DFT results

Tl4Cu3F10 (I4/mmm) by HSE06 -> highest Cu on-site moment magnitude within atom-centered spheres 0.86 μ_B
MgPtAsO6 (P-31c) by HSE06 -> highest Pt on-site moment magnitude within atom-centered spheres 0.22 μ_B, highest O on-site moment magnitude within atom-centered spheres 0.12 μ_B